Relaxed structures from a DFT study of Au on Ga's site in InGaAs2 (P-4m2)

They can include metastable forms and reference structures, such as a clean host or a free molecule. Learned potentials proposed many of the starting structures, and made any amorphous part.

A periodic cell (As128AuGa63In64, net moment 2 μB), relaxed in r2SCAN:
256
Lattice="-16.6121 0 11.8449 16.6121 0 11.8449 0 16.6121 -11.8449" pbc="T T T"
As 0.002 14.516 -10.243
As 2.075 16.491 -7.566
As -2.079 16.61 -7.526
In 0 8.297 -5.918
In -0.003 12.448 -5.919
In -4.153 16.608 -5.924
In 0.02 16.59 -5.949
In 4.132 16.59 -5.95
As 0.002 6.225 -4.314
As -4.155 10.382 -4.326
As -0.003 10.374 -4.319
As 4.154 10.374 -4.319
As -8.308 14.536 -4.322
As -4.156 14.533 -4.325
As -0.004 14.527 -4.324
As 4.155 14.527 -4.324
As 8.307 14.533 -4.325
Ga -2.076 6.231 -2.956
Ga -6.23 10.383 -2.962
Ga -2.08 10.381 -2.962
Ga 2.076 10.379 -2.959
Ga -10.385 14.535 -2.957
Ga -6.231 14.533 -2.962
Ga -2.079 14.532 -2.963
Ga 2.076 14.53 -2.966
Ga 6.231 14.532 -2.963
Ga 10.382 14.533 -2.962
Ga 2.076 6.223 -2.942
As -2.081 8.309 -1.598
As 2.076 8.308 -1.593
As -6.229 12.458 -1.598
As -2.079 12.458 -1.599
As 2.076 12.458 -1.599
As 6.231 12.459 -1.6
As -10.384 16.609 -1.591
In -0.006 0.007 0.036
In -0.005 4.145 0.037
In 4.157 4.146 0.037
In -4.158 4.156 0.001
In -8.307 8.307 0.001
In -4.156 8.307 0.001
In -0.005 8.315 0
In 4.157 8.315 0
In 8.307 8.307 0.001
In -8.305 12.458 0.001
In -4.154 12.459 0.001
In -0.002 12.465 -0.003
In 4.154 12.465 -0.003
In 8.305 12.459 0.001
In 12.456 12.458 0.001
In -8.303 16.61 0.001
In 12.454 16.61 0.001
As -4.184 2.077 1.593
As -0.041 2.076 1.624
As 4.193 2.077 1.624
As -8.312 6.227 1.596
As -4.157 6.232 1.6
As 0.002 6.249 1.603
As 4.15 6.249 1.602
As 8.309 6.232 1.599
As -12.46 10.371 1.598
As -8.308 10.382 1.601
As -4.153 10.384 1.601
As -0.001 10.395 1.598
As 4.152 10.395 1.598
As 8.304 10.384 1.601
As 12.459 10.382 1.601
As -12.463 14.517 1.602
As -8.304 14.534 1.599
As -4.149 14.539 1.596
As 0.001 14.544 1.594
As 4.151 14.544 1.594
As 8.3 14.539 1.596
As 12.455 14.534 1.599
Ga -2.108 2.076 2.956
Ga -6.235 6.229 2.958
Ga -2.075 6.235 2.959
Ga 6.227 6.235 2.959
Ga 2.076 6.331 2.979
Ga -10.386 10.377 2.962
Ga -6.23 10.383 2.961
Ga -2.075 10.388 2.962
Ga 2.076 10.434 2.961
Ga 6.226 10.388 2.962
Ga 10.382 10.383 2.961
Ga -14.537 14.435 2.978
Ga -10.385 14.531 2.959
Ga -6.226 14.537 2.958
Ga -2.073 14.54 2.96
Ga 6.224 14.54 2.96
Ga 10.377 14.537 2.958
Ga 14.536 14.531 2.959
Ga 2.076 14.557 2.96
Au 2.076 2.077 3.086
As -6.235 4.153 4.324
As -2.079 4.155 4.318
As 6.231 4.156 4.319
As 2.076 4.275 4.28
As -10.386 8.3 4.325
As -6.233 8.305 4.322
As -2.078 8.311 4.324
As 6.229 8.311 4.324
As 10.384 8.305 4.322
As 2.076 8.388 4.335
As -14.537 12.378 4.335
As -10.383 12.455 4.324
As -6.228 12.461 4.322
As -2.075 12.465 4.325
As 2.076 12.495 4.328
As 6.226 12.465 4.325
As 10.38 12.461 4.322
As 14.534 12.454 4.324
As -10.381 16.61 4.318
In -8.311 0 5.927
In -12.461 4.15 5.932
In -8.311 4.153 5.926
In -4.153 4.157 5.921
In 0.02 4.176 5.895
In 4.132 4.177 5.896
In 8.305 4.157 5.921
In 12.462 4.153 5.927
In -12.461 8.297 5.927
In -8.309 8.305 5.921
In -4.155 8.308 5.919
In -0.003 8.318 5.925
In 4.154 8.318 5.925
In 8.306 8.308 5.919
In 12.46 8.305 5.921
In -12.458 12.448 5.925
In -8.306 12.457 5.919
In -4.152 12.46 5.921
In 0 12.468 5.927
In 4.152 12.468 5.927
In 8.304 12.46 5.921
In 12.457 12.457 5.92
In -8.307 16.608 5.921
As -12.464 2.077 7.535
As -8.309 2.077 7.526
As -4.153 2.077 7.513
As 0.012 2.077 7.477
As 4.14 2.077 7.477
As 8.304 2.077 7.513
As 12.461 2.077 7.526
As -12.463 6.225 7.531
As -8.308 6.23 7.523
As -4.156 6.232 7.519
As -0.004 6.239 7.521
As 4.156 6.239 7.521
As 8.307 6.233 7.52
As 12.46 6.23 7.523
As -8.306 10.382 7.519
As -4.155 10.383 7.519
As -0.003 10.392 7.525
As 4.155 10.392 7.525
As 8.307 10.384 7.519
As -4.153 14.535 7.523
As 0.002 14.541 7.531
As 4.149 14.541 7.531
Ga -14.537 2.077 8.911
Ga -10.386 2.077 8.896
Ga -6.229 2.077 8.883
Ga -2.063 2.077 8.858
Ga 2.076 2.077 8.858
Ga 6.215 2.077 8.858
Ga 10.38 2.077 8.883
Ga 14.538 2.077 8.896
Ga -10.385 6.231 8.888
Ga -6.231 6.232 8.883
Ga -2.079 6.233 8.882
Ga 2.076 6.235 8.878
Ga 6.231 6.234 8.882
Ga 10.382 6.232 8.883
Ga -10.381 10.381 8.883
Ga -6.23 10.383 8.882
Ga -2.08 10.384 8.883
Ga 2.076 10.386 8.886
Ga 6.232 10.384 8.883
Ga -2.076 14.534 8.888
Ga 2.076 14.543 8.902
As -6.226 -0.001 10.244
As -2.072 0.005 10.232
As 2.076 0.003 10.231
As 6.223 0.005 10.232
As 10.377 -0.001 10.244
As -2.072 4.149 10.232
As 6.223 4.149 10.232
As -6.226 4.154 10.244
As 2.076 4.15 10.231
As 10.377 4.154 10.244
As -10.379 8.309 10.247
As -6.229 8.307 10.246
As -2.079 8.307 10.245
As 2.076 8.308 10.246
As 6.231 8.307 10.246
As 10.381 8.308 10.247
As -6.231 12.458 10.246
As -2.081 12.456 10.246
As 6.233 12.457 10.247
As -14.536 4.151 10.276
As -10.384 4.156 10.253
As 14.535 4.156 10.254
As 2.076 12.458 10.252
As -2.077 16.609 10.253
In -4.145 0.002 11.839
In 0.003 0.003 11.835
In 4.149 0.003 11.835
In 8.297 0.002 11.839
In -8.303 4.156 11.845
In -4.145 4.152 11.839
In 0.003 4.15 11.835
In 4.149 4.15 11.835
In 8.297 4.151 11.839
In -4.154 8.307 11.846
In -0.003 8.3 11.842
In 4.154 8.3 11.842
In -0.006 12.45 11.845
In 4.157 12.45 11.845
In -12.456 0.008 11.881
As -8.276 2.077 13.438
As -4.14 2.077 13.44
As 0.003 2.077 13.438
As 4.148 2.077 13.438
As 8.291 2.077 13.44
As -4.148 6.227 13.44
As 0.001 6.222 13.439
As 4.15 6.222 13.439
As -0.001 10.371 13.443
Ga -10.352 2.077 14.801
Ga -6.21 2.077 14.81
Ga -2.067 2.077 14.808
Ga 2.076 2.077 14.807
Ga 6.218 2.077 14.808
Ga 10.362 2.077 14.81
Ga -6.226 6.229 14.803
Ga -2.073 6.226 14.805
Ga 2.076 6.209 14.805
Ga 6.224 6.226 14.805
Ga 2.076 10.332 14.806
Ga -2.075 10.377 14.807
As -6.226 0 16.169
As -2.073 0.002 16.171
As 2.076 0.011 16.174
As 6.225 0.002 16.171
As 10.377 0 16.169
As 2.076 4.143 16.174
As -6.226 4.154 16.169
As -2.074 4.151 16.171
As 6.225 4.151 16.171
As -2.075 8.3 16.17
As 2.076 8.27 16.173
In -4.15 0 17.771
In 0 0.004 17.777
In 4.151 0.004 17.777
In 0 4.15 17.777
As 0.003 2.077 19.38
As 2.076 0.002 22.121

A periodic cell (As128AuGa63In64, net moment 2 μB), relaxed in HSE06:
256
Lattice="-16.6389 0 11.8529 16.6389 0 11.8529 0 16.6389 -11.8529" pbc="T T T"
As 0 14.536 -10.255
As 2.079 16.515 -7.574
As -2.082 16.634 -7.524
In 0.021 16.617 -5.953
In 4.138 16.617 -5.954
In -0.001 8.311 -5.922
In -0.003 12.468 -5.924
In -4.16 16.635 -5.927
As 0.002 6.235 -4.323
As -4.162 10.399 -4.333
As -0.003 10.391 -4.327
As 4.161 10.391 -4.327
As -8.322 14.56 -4.328
As -4.162 14.557 -4.332
As -0.002 14.55 -4.332
As 4.161 14.551 -4.332
As 8.321 14.557 -4.332
Ga -2.078 6.241 -2.958
Ga -6.24 10.399 -2.964
Ga -2.083 10.399 -2.964
Ga 2.079 10.397 -2.962
Ga -10.402 14.558 -2.958
Ga -6.241 14.557 -2.963
Ga -2.082 14.557 -2.966
Ga 2.079 14.554 -2.968
Ga 6.24 14.557 -2.966
Ga 10.399 14.557 -2.963
Ga 2.079 6.236 -2.948
As -2.085 8.323 -1.595
As 2.079 8.322 -1.591
As -6.239 12.478 -1.594
As -2.082 12.479 -1.596
As 2.079 12.479 -1.595
As 6.241 12.48 -1.596
As -10.401 16.637 -1.586
In -0.001 -0.001 0.032
In -4.164 4.163 0.002
In 0 4.16 0.033
In 4.159 4.161 0.032
In -8.321 8.319 0.001
In -4.163 8.321 0.002
In -0.006 8.331 -0.002
In 4.164 8.331 -0.002
In 8.321 8.321 0.002
In -8.318 12.478 0.002
In -4.16 12.48 0.001
In -0.002 12.486 -0.003
In 4.161 12.486 -0.003
In 8.318 12.48 0.001
In 12.476 12.478 0.002
In -8.316 16.636 0.002
In 12.475 16.636 0.002
As -4.183 2.08 1.591
As -0.04 2.079 1.612
As 4.199 2.08 1.612
As -8.325 6.236 1.592
As -4.164 6.242 1.596
As 8.323 6.242 1.596
As 0 6.262 1.598
As 4.158 6.262 1.598
As -12.479 10.387 1.594
As -8.321 10.398 1.597
As -4.16 10.401 1.597
As -0.001 10.412 1.594
As 4.159 10.412 1.594
As 8.318 10.401 1.597
As 12.479 10.398 1.597
As -12.481 14.536 1.598
As -8.316 14.557 1.596
As -4.155 14.562 1.592
As 0.001 14.567 1.591
As 4.157 14.567 1.591
As 8.313 14.562 1.592
As 12.475 14.557 1.596
Ga -2.109 2.08 2.969
Ga -6.245 6.238 2.961
Ga -2.081 6.246 2.961
Ga 6.239 6.246 2.961
Ga 2.079 6.344 2.973
Ga -10.402 10.394 2.965
Ga -6.24 10.399 2.964
Ga -2.078 10.405 2.965
Ga 2.079 10.449 2.963
Ga 6.237 10.405 2.965
Ga 10.399 10.399 2.964
Ga -14.56 14.455 2.973
Ga -10.4 14.553 2.961
Ga -6.235 14.56 2.961
Ga -2.076 14.563 2.962
Ga 2.079 14.579 2.962
Ga 6.235 14.563 2.962
Ga 10.393 14.56 2.961
Ga 14.558 14.553 2.961
Au 2.08 2.08 3.1
As -6.244 4.16 4.333
As -2.082 4.164 4.328
As 6.241 4.164 4.328
As 2.079 4.284 4.279
As -10.402 8.314 4.333
As -6.243 8.318 4.331
As -2.082 8.324 4.332
As 6.24 8.325 4.332
As 10.401 8.318 4.331
As 2.079 8.398 4.342
As -14.56 12.4 4.342
As -10.399 12.474 4.332
As -6.237 12.481 4.331
As -2.079 12.485 4.333
As 2.079 12.513 4.336
As 6.237 12.485 4.333
As 10.396 12.481 4.331
As 14.557 12.474 4.332
As -10.398 16.635 4.328
In -8.324 0.001 5.931
In -12.481 4.156 5.935
In -8.324 4.159 5.931
In -4.16 4.163 5.926
In 0.021 4.182 5.9
In 4.138 4.182 5.9
In 8.319 4.163 5.926
In 12.482 4.159 5.931
In -12.48 8.311 5.931
In -8.322 8.318 5.927
In -4.162 8.321 5.924
In -0.003 8.331 5.929
In 4.162 8.331 5.929
In 8.321 8.321 5.924
In 12.481 8.318 5.927
In -12.477 12.468 5.929
In -8.318 12.478 5.924
In -4.158 12.481 5.927
In -0.001 12.487 5.931
In 4.159 12.487 5.931
In 8.317 12.481 5.927
In 12.477 12.478 5.924
In -8.32 16.635 5.926
As -12.483 2.08 7.534
As -8.323 2.08 7.527
As -4.16 2.08 7.515
As 0.013 2.08 7.478
As 4.145 2.08 7.478
As 8.318 2.08 7.515
As 12.481 2.08 7.527
As -12.482 6.235 7.53
As -8.322 6.239 7.525
As -4.162 6.242 7.521
As -0.002 6.248 7.521
As 4.161 6.248 7.521
As 8.321 6.242 7.521
As 12.48 6.239 7.525
As -8.318 10.399 7.52
As -4.162 10.4 7.52
As -0.003 10.407 7.526
As 4.161 10.407 7.526
As 8.321 10.4 7.52
As -4.159 14.56 7.525
As 0.002 14.563 7.53
As 4.157 14.563 7.53
Ga -14.56 2.08 8.913
Ga -10.404 2.08 8.902
Ga -6.238 2.08 8.89
Ga -2.066 2.08 8.864
Ga 2.079 2.08 8.865
Ga 6.225 2.08 8.864
Ga 10.397 2.08 8.89
Ga 14.562 2.08 8.902
Ga -10.402 6.241 8.895
Ga -6.241 6.242 8.89
Ga -2.082 6.242 8.887
Ga 2.079 6.244 8.885
Ga 6.24 6.242 8.887
Ga 10.399 6.241 8.89
Ga -10.397 10.399 8.889
Ga -6.24 10.399 8.889
Ga -2.083 10.399 8.889
Ga 2.079 10.401 8.891
Ga 6.242 10.399 8.889
Ga -2.078 14.558 8.895
Ga 2.079 14.563 8.905
As -2.075 0.005 10.244
As 2.079 0.003 10.244
As 6.233 0.005 10.244
As -2.075 4.155 10.244
As 2.079 4.156 10.244
As 6.233 4.155 10.244
As -6.236 0 10.257
As 10.395 0 10.257
As -14.56 4.159 10.283
As -10.401 4.162 10.267
As -6.236 4.16 10.257
As 10.395 4.16 10.257
As 14.559 4.162 10.267
As -10.395 8.323 10.258
As -6.239 8.321 10.259
As -2.082 8.319 10.257
As 2.079 8.32 10.258
As 6.241 8.319 10.257
As 10.398 8.321 10.259
As -6.241 12.478 10.259
As -2.085 12.475 10.258
As 2.079 12.476 10.262
As 6.244 12.475 10.258
As -2.08 16.637 10.267
In -4.152 0.002 11.847
In 0.003 0.003 11.844
In 4.156 0.003 11.843
In 8.311 0.002 11.847
In -4.152 4.158 11.847
In 0.003 4.157 11.844
In 4.156 4.157 11.844
In 8.311 4.158 11.847
In -12.48 -0.001 11.885
In -8.316 4.163 11.855
In -4.16 8.319 11.854
In -0.002 8.313 11.85
In 4.161 8.313 11.85
In -0.006 12.467 11.851
In 4.164 12.468 11.851
As -8.296 2.08 13.444
As -4.149 2.08 13.445
As 0.003 2.08 13.443
As 4.156 2.08 13.443
As 8.308 2.08 13.445
As -4.155 6.236 13.445
As 0.001 6.231 13.444
As 4.158 6.231 13.444
As -0.001 10.387 13.447
Ga -10.371 2.08 14.821
Ga -6.223 2.08 14.821
Ga -2.072 2.08 14.818
Ga 2.079 2.08 14.817
Ga 6.231 2.08 14.818
Ga 10.382 2.08 14.821
Ga -6.235 6.238 14.814
Ga -2.076 6.235 14.815
Ga 2.079 6.219 14.815
Ga 6.235 6.235 14.815
Ga 2.079 10.35 14.816
Ga -2.078 10.394 14.818
As -6.236 0 16.186
As -2.077 0.002 16.187
As 2.079 0.01 16.19
As 6.236 0.002 16.187
As 10.395 0 16.186
As -6.236 4.16 16.186
As -2.077 4.158 16.187
As 2.079 4.15 16.19
As 6.236 4.158 16.187
As -2.079 8.314 16.186
As 2.079 8.286 16.189
In -4.157 0 17.784
In 0 0.003 17.788
In 4.158 0.004 17.788
In 0 4.156 17.788
As 0.003 2.08 19.387
As 2.079 0 22.135

A periodic cell (As128AuGa63In64), relaxed in HSE06:
256
Lattice="-16.6389 0 11.8529 16.6389 0 11.8529 0 16.6389 -11.8529" pbc="T T T"
As -0.008 14.521 -10.251
As 2.08 16.516 -7.639
As -2.118 16.631 -7.528
In 0.015 16.632 -6.01
In 4.144 16.632 -6.01
In 0.003 8.301 -5.913
In -0.007 12.462 -5.928
In -4.182 16.629 -5.923
As 0.004 14.566 -4.367
As 4.155 14.566 -4.367
As 0.008 6.227 -4.304
As -4.163 10.396 -4.333
As -0.003 10.388 -4.328
As 4.162 10.388 -4.328
As -8.329 14.563 -4.318
As -4.168 14.551 -4.333
As 8.327 14.551 -4.333
Ga -6.24 10.399 -2.963
Ga -2.084 10.401 -2.966
Ga 2.08 10.399 -2.963
Ga -6.242 14.555 -2.96
Ga -2.075 14.566 -2.985
Ga 2.08 14.564 -2.991
Ga 6.234 14.566 -2.985
Ga 10.401 14.555 -2.96
Ga -2.073 6.234 -2.941
Ga 2.08 6.222 -2.917
Ga -10.406 14.564 -2.941
As -2.088 8.327 -1.593
As 2.08 8.325 -1.584
As -6.237 12.476 -1.593
As -2.076 12.488 -1.608
As 2.08 12.489 -1.609
As 6.235 12.488 -1.608
As -6.229 16.636 -1.598
As 10.388 16.636 -1.598
In -4.165 8.325 0.004
In -0.01 8.341 -0.004
In 4.169 8.341 -0.003
In 8.325 8.325 0.004
In -8.314 12.473 0.004
In -4.153 12.485 -0.004
In 0.001 12.494 -0.01
In 4.158 12.494 -0.01
In 8.312 12.485 -0.004
In 12.474 12.473 0.004
In -8.303 16.632 0.002
In 12.462 16.632 0.002
In -0.007 0.015 0.084
In -0.007 4.144 0.084
In 4.166 4.144 0.084
As -4.252 2.08 1.583
As -8.334 6.233 1.59
As -4.174 6.245 1.597
As 8.333 6.245 1.597
As -0.008 6.277 1.602
As 4.167 6.277 1.602
As -12.479 10.377 1.592
As -8.322 10.391 1.596
As -4.158 10.407 1.596
As -0.001 10.422 1.592
As 4.16 10.422 1.592
As 8.317 10.407 1.596
As 12.481 10.391 1.596
As -12.471 14.521 1.602
As -8.306 14.553 1.597
As -4.146 14.565 1.59
As 0.005 14.573 1.587
As 4.154 14.573 1.587
As 8.305 14.565 1.59
As 12.465 14.553 1.597
As -0.123 2.08 1.713
As 4.282 2.08 1.713
Ga -2.215 2.08 2.971
Au 2.08 2.08 2.963
Ga -6.255 6.237 2.962
Ga -2.093 6.252 2.963
Ga 6.252 6.252 2.963
Ga 2.08 6.374 2.957
Ga -10.402 10.384 2.965
Ga -6.24 10.399 2.963
Ga -2.078 10.414 2.965
Ga 6.237 10.414 2.965
Ga 10.399 10.399 2.963
Ga 2.08 10.46 2.96
Ga -14.559 14.425 2.957
Ga -10.387 14.546 2.963
Ga 14.546 14.546 2.963
Ga -6.224 14.561 2.962
Ga -2.069 14.569 2.963
Ga 2.08 14.586 2.963
Ga 6.229 14.569 2.963
Ga 10.384 14.561 2.962
As 2.08 4.282 4.214
As -6.263 4.16 4.335
As -2.118 4.168 4.325
As 6.277 4.167 4.325
As -10.406 8.305 4.337
As -6.248 8.317 4.331
As -2.086 8.333 4.33
As 6.245 8.333 4.33
As 10.407 8.317 4.331
As 2.08 8.411 4.344
As -14.559 12.388 4.344
As -10.394 12.465 4.33
As -6.232 12.481 4.331
As -2.074 12.493 4.337
As 2.08 12.521 4.34
As 6.233 12.493 4.337
As 10.391 12.481 4.331
As 14.553 12.465 4.33
As -10.362 16.631 4.325
In 0.015 4.166 5.843
In 4.144 4.166 5.843
In -8.335 0.001 5.937
In -12.486 4.152 5.947
In -8.335 4.158 5.937
In -4.182 4.169 5.93
In 8.341 4.169 5.93
In 12.494 4.158 5.937
In -12.482 8.301 5.94
In -8.326 8.312 5.931
In -4.166 8.325 5.922
In -0.007 8.336 5.925
In 4.166 8.336 5.925
In 8.325 8.325 5.922
In 12.485 8.312 5.931
In -12.472 12.462 5.925
In -8.313 12.474 5.922
In -4.154 12.486 5.931
In 0.003 12.498 5.94
In 4.156 12.498 5.94
In 8.313 12.486 5.931
In 12.473 12.474 5.922
In -8.298 16.629 5.93
As 0.015 2.08 7.447
As 4.144 2.08 7.447
As -8.33 2.08 7.536
As -4.166 2.08 7.511
As 8.325 2.08 7.511
As 12.489 2.08 7.536
As -12.488 6.227 7.549
As -8.329 6.235 7.535
As -4.167 6.248 7.52
As 0.004 6.232 7.486
As 4.155 6.232 7.486
As 8.327 6.248 7.52
As 12.488 6.235 7.535
As -8.317 10.396 7.52
As -4.163 10.402 7.52
As -0.003 10.41 7.525
As 4.162 10.41 7.525
As 8.322 10.402 7.52
As -4.151 14.563 7.535
As 0.008 14.571 7.549
As 4.151 14.571 7.549
As -12.487 2.08 7.554
Ga -2.063 2.08 8.844
Ga 2.08 2.08 8.838
Ga 6.222 2.08 8.844
Ga -14.559 2.08 8.942
Ga -10.405 2.08 8.918
Ga -6.239 2.08 8.889
Ga 10.399 2.08 8.889
Ga 14.564 2.08 8.918
Ga -10.406 6.234 8.912
Ga -6.242 6.243 8.893
Ga -2.075 6.233 8.868
Ga 2.08 6.234 8.862
Ga 6.234 6.233 8.868
Ga 10.401 6.243 8.893
Ga -10.396 10.401 8.887
Ga -6.24 10.399 8.89
Ga -2.084 10.397 8.887
Ga 2.08 10.4 8.89
Ga 6.243 10.397 8.887
Ga -2.073 14.564 8.912
Ga 2.08 14.576 8.936
As -2.068 0.008 10.231
As 2.08 0.008 10.226
As 6.227 0.008 10.231
As -2.068 4.151 10.231
As 2.08 4.152 10.226
As 6.227 4.151 10.231
As -2.076 8.31 10.245
As 2.08 8.309 10.244
As 6.235 8.31 10.245
As -10.407 0.004 10.294
As -14.559 4.144 10.333
As -10.407 4.155 10.294
As -6.229 4.162 10.254
As 10.388 4.162 10.254
As 14.566 4.155 10.294
As -10.391 8.327 10.26
As -6.237 8.322 10.26
As 10.396 8.322 10.26
As -6.243 12.476 10.26
As -2.088 12.472 10.26
As 2.08 12.473 10.269
As 6.247 12.472 10.26
In -4.141 0.003 11.84
In 0.008 0.006 11.833
In 4.152 0.006 11.833
In 8.301 0.003 11.84
In -4.141 4.157 11.84
In 0.008 4.154 11.833
In 4.152 4.154 11.833
In 8.301 4.157 11.84
In -4.153 8.313 11.848
In 0.001 8.304 11.843
In 4.158 8.304 11.843
In 8.312 8.313 11.848
In -0.01 12.457 11.849
In 4.169 12.457 11.849
In -12.473 0.015 11.937
In -8.303 4.166 11.855
In 12.462 4.166 11.855
As -8.228 2.08 13.435
As -4.117 2.08 13.44
As 0.013 2.08 13.437
As 4.146 2.08 13.437
As 8.277 2.08 13.44
As -4.146 6.233 13.443
As 0.005 6.225 13.44
As 4.154 6.225 13.44
As -0.001 10.377 13.445
Ga -10.265 2.08 14.823
Ga -6.179 2.08 14.82
Ga -2.053 2.08 14.817
Ga 2.08 2.08 14.816
Ga 6.212 2.08 14.817
Ga 10.338 2.08 14.82
Ga -6.224 6.237 14.815
Ga -2.069 6.229 14.816
Ga 2.08 6.212 14.815
Ga 6.229 6.229 14.816
Ga 2.08 10.338 14.813
Ga -2.078 10.384 14.818
As -6.217 0 16.187
As -2.066 0.005 16.193
As 2.08 0.013 16.196
As 6.225 0.005 16.193
As 10.376 0 16.187
As 2.08 4.147 16.196
As -6.217 4.16 16.187
As -2.066 4.155 16.193
As 6.225 4.155 16.193
As -2.074 8.305 16.19
As 2.08 8.277 16.193
In -4.145 0.001 17.79
In 0.006 0.008 17.8
In 4.153 0.008 17.8
In 0.006 4.152 17.8
As 0.008 2.08 19.407
As -2.073 0.004 22.147
As 2.08 0.015 22.186
